LC-ωPBE-D3(BJ)/SMD//B3LYP-D4 with no outer waters run on aqueous conversion of [WO2(OH)2(H2O)2] and C3H6O3 into [WO(C3H4O3)(OH)2(H2O)] with elimination of 2 H2O, ligand, in any protonation state: L-lactate (remark: not checked against measurements, and ωB97M-V/SMD's mean absolute error on binding constants is 8.1 log units) finished: log10 of the equilibrium constant at 25 °C = 5.5
PBEsol ΔSCF on r2SCAN+rVV10 geometries run on bare GaN(10-10), surface Ga atom (bonded to 3 N, and to O of the adsorbate; 0.1 Å above the adsorbate-free surface's top heavy atom) beside reacted MeOH (split into CH3O (on Ga) and H (on N)), coverage 1.01 per nm² (remark: its lab check passed, but had no case like this; other products may be lower) finished: core-level Ga 2p3/2 binding-energy shift (relative to the substrate's own line) = 0.11 eV
r2SCAN meta-GGA run on amorphous In-Ga-Zn-O (In:Ga:Zn = 3:1:2), O atom (bonded to 2 Ga and 1 Zn; 4.00 Å from the defect) at interstitial H (charge +1; as a hydroxyl; nearest metals Zn at 2.2 Å, Ga at 2.5 Å, Ga at 2.8 Å, Zn at 2.8 Å and In at 3.0 Å) (remark: not checked against measurements; a learned potential made the glass; without the cell's charged background, about 0.2 eV higher per unit of positive charge; with the core hole its sign may differ) finished: initial-state O 1s binding-energy shift (relative to its element's mean in the defect-free film) = -0.19 eV, initial-state O 1s binding-energy shift (relative to the same atom without the defect) = 0.05 eV
r2SCAN meta-GGA run on Sn1 Sr1 [Cmcm], r2SCAN structure, axes c < a < b finished: mean Fermi velocity = 5.30 ×10⁵ m/s
HSE06 on r2SCAN+rVV10 geometries run on vacancy-compensated Ca-doped Pca2₁ Hf0.5Zr0.5O2, Ca on 6.25% of cation sites and vacancies on 3.12% of O sites, (001) film at +2% biaxial strain, one quasi-random Hf15Zr15Ca2O62 cell (remark: not checked against measurements) finished: theoretical band gap (counting any defect levels) = 5.03 eV
HSE06 hybrid DFT run on beta-silicon nitride, Sb_N defect, on the N site with 3 Si neighbours at a mean 1.74 Å, net spin 0 μB at charge -2 and 1 μB at charge -3 (remark: it has rearranged away from the named sites; one charge is never the lowest (negative U)) finished: mass-weighted displacement ΔQ between the charge states (-2/-3) = 4.51 amu^½ Å, largest displacement of an atom between the charge states (-2/-3) = 0.34 Å
transition-state theory on HSE06-D3(BJ)//r2SCAN+rVV10 run on amorphous SiO2 with 4.1 OH per nm², reaction O-[C3H9Si]* + Zr(NMe2)4 → O-Zr(NMe2)3* + [C3H9Si]NMe2 (Zr(NMe2)4 = tetrakis(dimethylamido)zirconium) at a full inhibitor layer of (dimethylamino)trimethylsilane (bound by SiMe3(NMe2) + H* → SiC3H9* + C2H7N; 2.8 per nm²), 1.45 nm² cell, gas at 10 Pa (remark: not checked against measurements; one patch of a glass that a learned potential made; the slab has a lower form; with estimated vibrations) finished: log10 of the net rate per site in s⁻¹, ignoring competing reactions (150 °C) = -27.1, log10 of the net rate per site in s⁻¹, ignoring competing reactions (250 °C) = -23.1, log10 of the net rate per site in s⁻¹, ignoring competing reactions (350 °C) = -20.4
r2SCAN with semicore states run on amorphous In-Ga-Zn-O (In:Ga:Zn = 10:1:1), O atom (bonded to 2 In and 2 Zn at 1.92 to 2.43 Å), defect-free, quenched sample 2 (remark: such values missed their lab check; a learned potential made the glass) finished: quadrupole coupling C_Q of ¹⁷O = 2.99 MHz
r2SCAN on r2SCAN+rVV10 geometries run on OSG (SiCOH) with one methyl group per three Si atoms (modeled as Si30C10O55H30), one CH4 molecule, at one cell's bottleneck, centred 1.74 Å from the nearest atom of the undisturbed glass, closest contact H to H 2.02 Å (remark: not checked against measurements; the glass is a bond-switching model) finished: barrier to permeation (highest point of the easiest path through the glass, relative to the free gas) = 0.26 eV, barrier to diffusion (highest point of the easiest path through the glass, relative to the lowest site) = 0.33 eV
r2SCAN meta-GGA run on amorphous indium gallium zinc oxide (In:Ga:Zn = 4:1:1 in atomic ratio) with interstitial hydrogen, charge 0, with H bonded to In at 2.20 Å, and 2.30 Å from the nearest O (remark: a learned potential made the glass) finished: Bader charge of H = -0.10 e
HSE06 (relaxed in HSE06) run on N dopant at the O site of amorphous Ga-Zn-O with cation ratio Ga:Zn = 1:2, at an O site originally bonded to Zn at 1.95 Å, Zn at 1.97 Å, Zn at 2.00 Å, Zn at 2.02 Å (remark: a learned potential made the glass; not checked against measurements, and a related check on crystals missed; one site in one model) finished: transition level below conduction band (+1/0) = 1.35 eV, transition level below conduction band (0/-1) = 0.70 eV, transition level above valence band (+1/-1) = 1.76 eV, transition level above valence band (+1/0) = 1.43 eV, transition level above valence band (0/-1) = 2.09 eV
rev-vdW-DF2 run on dissociation of adsorbed RuF4 into adsorbed RuF3 and adsorbed F on the Ru/Si-terminated (110) surface of CsCl-type RuSi (remark: the barrier may be too low, as DFT didn't follow the whole path; the barrier may be far too high, as the path may not begin at the reactant's lowest pose) finished: Ru-F distance in the transition state (breaking bond) = 2.73 Å, magnitude of the transition state's imaginary frequency (rigid slab) = 58 cm-1, net Bader charge on the adsorbate in the transition state = -2.08 e, zero-point correction to the forward barrier = -0.02 eV
B2GP-PLYP-D3(BJ)//ωB97X-D3(BJ) run on gas-phase dissociative ionization e⁻ + Se(SMe)2 → Se(SMe) + SMe⁺ + 2 e⁻ (remark: not checked against measurements) finished: thermochemical threshold energy at 0 K = 11.21 eV
scalar-relativistic r2SCAN run on S–Ti pair (neutral atoms, isolated), lowest electronic state found, classical scattering by the repulsive part of the potential, Ti striking S at rest, by laboratory energy (remark: not checked against measurements) finished: nuclear stopping cross section (at 249 eV) = 381 eV Å², nuclear stopping cross section (at 748 eV) = 685 eV Å², nuclear stopping cross section (at 2493 eV) = 1060 eV Å², nuclear stopping cross section (at 7479 eV) = 1410 eV Å²
r2SCAN+rVV10 run on pseudomorphic iron on platinum (110) (remark: this method missed its lab check on wetting; the slab's magnetism may be an artefact) finished: energy per atom to add monolayer 1 from the unstrained bulk metal (negative if it wets) = -0.84 eV, energy per atom to add monolayer 2 from the unstrained bulk metal = 0.62 eV, energy per atom to add monolayer 3 from the unstrained bulk metal = -0.11 eV, change in surface energy from the first monolayer, against the bulk metal = -1.24 J/m², binding energy per atom of the first monolayer against free atoms (positive if bound) = 5.72 eV, energy per atom to bury the first monolayer under the substrate's top layer = 0.03 eV
r2SCAN+rVV10 with HSE06 band edges run on wurtzite cadmium sulfide, C_i defect (remark: a lower state may be missing; a charge may not be stable) finished: transition level above valence band (+2/+1) = 0.62 eV, transition level below conduction band (+2/+1) = 1.61 eV
r2SCAN meta-GGA run on amorphous In-Ga-Zn oxide (In:Ga:Zn = 2:1:3), Zn atom (with a share of the trapped electrons; neighbours O at 1.94, 2.03 and 2.05 Å; nearest metal In at 2.80 Å; 1.71 Å from the defect) at an O vacancy (charge 0; the missing O was bonded to 1 In, 1 Ga and 2 Zn; nearest metals Zn at 1.7 Å, In at 1.7 Å, Ga at 2.0 Å, Zn at 2.4 Å and Zn at 3.5 Å) (remark: not checked against measurements; a learned potential made the glass; it may ionize in a larger cell; includes a lasting rearrangement of the glass; with the core hole its sign may differ) finished: initial-state Zn 1s binding-energy shift (relative to its element's mean in the defect-free film) = 0.72 eV, initial-state Zn 1s binding-energy shift (relative to the same atom without the defect) = 0.20 eV
LAK on r2SCAN geometries run on indium gallium oxide (amorphous, 2 In per 1 Ga), In atom (neighbours O at 2.11, 2.19, 2.21, 2.23, 2.25, 2.28 and 2.51 Å; nearest metal Ga at 3.02 Å; 3.18 Å from the defect) at interstitial H (charge 0; as H on metal; nearest metals In at 2.1 Å, Ga at 2.7 Å, In at 2.8 Å, In at 3.2 Å and Ga at 3.2 Å) (remark: a learned potential made the glass; the structure isn't a minimum in HSE06; this form is never the stable one in HSE06) finished: net s spin on the atom (in its PAW sphere) = -0.002 electrons, net p spin on the atom (in its PAW sphere) = -0.002 electrons, net d spin on the atom (in its PAW sphere) = 0.000 electrons
r2SCAN+rVV10 run on ordered In0.75Al0.25As [P-43m], P_In defect, an ordered alloy finished: Bader charge of the P atom (defect charge +2) = -0.09 e, Bader charge of the P atom (defect charge +1) = 0.00 e, Bader charge of the P atom (defect charge 0) = 0.07 e
ωB97M-V//ωB97X-D3(BJ) run on MoS⁻ → S⁻ + Mo (gas phase) (remark: not checked against measurements) finished: dissociation energy at 0 K = 3.07 eV
DFT (PBEsol) run on P21/c ZrO2 with 6.25% of the cations replaced by Lu, charge-balanced by O vacancies at 1.56% site concentration, stress-free, one quasi-random Zr30Lu2O63 cell finished: mean static permittivity (at fixed strain) = 20.2, lowest principal static permittivity (at fixed strain) = 16.8, middle principal static permittivity (at fixed strain) = 21.1, highest principal static permittivity (at fixed strain) = 22.8
r2SCAN+rVV10 run on SiOₓ glass (x = 1.75, simulated as Si40O70), reaction Si-O + NH3 → Si-NH2 + H-O of one molecule with one Si-O bond, at one 1.63 Å bond picked as typical, with the attacked Si bonded to 3 O and 1 Si, and the leaving O to 2 Si at an angle of 144° to the bond (remark: the glass is a bond-switching model) finished: zero-point correction to the energy of the molecule beside the bond before it reacts (relative to the free gas and the empty glass) = 0.06 eV, zero-point correction to the transition-state energy (relative to the free gas and the empty glass) = 0.02 eV
r2SCAN meta-GGA run on monoclinic hafnium oxide [P21/c], C_O-Si_Hf pair, in its lowest form at each charge (remark: the supercell may bias an open shell's anisotropy; not checked against measurements) finished: slope of the formation energy with tensile biaxial strain in the (001) plane (charge +3, Fermi level at the valence band top) = -65 meV/%, slope of the formation energy with tensile strain under uniaxial stress along [100] (charge +3, Fermi level at the valence band top) = -14 meV/%
r2SCAN meta-GGA run on an O vacancy with added H near the interface of amorphous SiO2 on amorphous InGaZnO4 (model 2), 1.2 Å into the amorphous InGaZnO4 from interface 1 (remark: one site in one model; the passivant doesn't stay bonded at the defect; the defect moves or rebonds away from this site; its depth differs with its charge; this method missed its lab check) finished: O-H bond length (charge state +3) = 0.999 Å, harmonic O-H stretch wavenumber (charge state +3) = 3062 cm-1, anharmonic O-H stretch wavenumber (charge state +3) = 2695 cm-1, harmonic O-D stretch wavenumber (charge state +3) = 2229 cm-1, anharmonic O-D stretch wavenumber (charge state +3) = 2038 cm-1